r2SCAN meta-GGA gives monoclinic Fe2Ni5Pt4 [C2/m] a plasma frequency of 4.59 eV, a rms Fermi velocity of 3.44 ×10⁵ m/s, a resistivity times mean free path of 11.9 ×10⁻¹⁶ Ω m², a lowest plasma frequency of 4.30 eV, a highest plasma frequency of 4.91 eV and a resistivity times mean free path along best axis of 10.5 ×10⁻¹⁶ Ω m².
r2SCAN meta-GGA predicts that monoclinic Pd3InAl [P2_1/m] has a plasma frequency of 5.28 eV, a rms Fermi velocity of 7.69 ×10⁵ m/s, a resistivity times mean free path of 14.5 ×10⁻¹⁶ Ω m², a lowest plasma frequency of 4.52 eV, a highest plasma frequency of 6.20 eV and a resistivity times mean free path along best axis of 10.8 ×10⁻¹⁶ Ω m².
r2SCAN meta-GGA predicts that hexagonal EuCo2Al9 [P6/mmm] has a plasma frequency of 3.20 eV, a rms Fermi velocity of 6.62 ×10⁵ m/s, a resistivity times mean free path of 32.6 ×10⁻¹⁶ Ω m², a lowest plasma frequency of 2.85 eV, a highest plasma frequency of 3.81 eV and a resistivity times mean free path along best axis of 24.3 ×10⁻¹⁶ Ω m².
r2SCAN meta-GGA gives monoclinic Ca3PtAu [P2_1/c] a plasma frequency of 2.46 eV, a rms Fermi velocity of 3.57 ×10⁵ m/s, a resistivity times mean free path of 30.7 ×10⁻¹⁶ Ω m², a lowest plasma frequency of 2.11 eV, a highest plasma frequency of 2.75 eV and a resistivity times mean free path along best axis of 24.4 ×10⁻¹⁶ Ω m².
r2SCAN meta-GGA gives Y6CuZn5 [Cmmm] a plasma frequency of 3.69 eV, a rms Fermi velocity of 3.70 ×10⁵ m/s, a resistivity times mean free path of 14.3 ×10⁻¹⁶ Ω m², a lowest plasma frequency of 3.49 eV, a highest plasma frequency of 3.86 eV and a resistivity times mean free path along best axis of 13.3 ×10⁻¹⁶ Ω m².
r2SCAN meta-GGA predicts that tetragonal LaCuAl2Si [I4mm] has a plasma frequency of 3.16 eV, a rms Fermi velocity of 5.15 ×10⁵ m/s, a resistivity times mean free path of 27.4 ×10⁻¹⁶ Ω m², a lowest plasma frequency of 2.41 eV, a highest plasma frequency of 3.48 eV and a resistivity times mean free path along best axis of 23.5 ×10⁻¹⁶ Ω m².
r2SCAN meta-GGA gives Zr3Cu4Sn2 [P-62m] a plasma frequency of 1.63 eV, a rms Fermi velocity of 1.99 ×10⁵ m/s, a resistivity times mean free path of 42.5 ×10⁻¹⁶ Ω m², a lowest plasma frequency of 1.44 eV, a highest plasma frequency of 1.95 eV and a resistivity times mean free path along best axis of 30.4 ×10⁻¹⁶ Ω m².
r2SCAN meta-GGA predicts that rhombohedral Sc4NiIr2Zn [R-3m] has a plasma frequency of 4.44 eV, a rms Fermi velocity of 4.59 ×10⁵ m/s, a resistivity times mean free path of 12.1 ×10⁻¹⁶ Ω m², a lowest plasma frequency of 4.16 eV, a highest plasma frequency of 4.57 eV and a resistivity times mean free path along best axis of 11.6 ×10⁻¹⁶ Ω m².
r2SCAN meta-GGA predicts that orthorhombic ScAu5Zn6 [Immm] has a plasma frequency of 4.68 eV, a rms Fermi velocity of 6.98 ×10⁵ m/s, a resistivity times mean free path of 17.0 ×10⁻¹⁶ Ω m², a lowest plasma frequency of 4.15 eV, a highest plasma frequency of 5.25 eV and a resistivity times mean free path along best axis of 14.8 ×10⁻¹⁶ Ω m².
r2SCAN meta-GGA gives tetragonal La2TiPt3Si4 [P-4m2] a plasma frequency of 3.10 eV, a rms Fermi velocity of 4.29 ×10⁵ m/s, a resistivity times mean free path of 24.9 ×10⁻¹⁶ Ω m², a lowest plasma frequency of 0.94 eV, a highest plasma frequency of 3.73 eV and a resistivity times mean free path along best axis of 17.5 ×10⁻¹⁶ Ω m².
r2SCAN meta-GGA gives tetragonal Ti2Mo [I4/mmm] a plasma frequency of 4.52 eV, a rms Fermi velocity of 3.29 ×10⁵ m/s, a resistivity times mean free path of 8.41 ×10⁻¹⁶ Ω m², a lowest plasma frequency of 3.43 eV, a highest plasma frequency of 4.97 eV and a resistivity times mean free path along best axis of 6.95 ×10⁻¹⁶ Ω m².
r2SCAN meta-GGA predicts that orthorhombic Ti3NiPt2GaAl2 [Amm2] has a plasma frequency of 2.69 eV, a rms Fermi velocity of 4.07 ×10⁵ m/s, a resistivity times mean free path of 31.8 ×10⁻¹⁶ Ω m², a lowest plasma frequency of 0.87 eV, a highest plasma frequency of 4.48 eV and a resistivity times mean free path along best axis of 12.1 ×10⁻¹⁶ Ω m².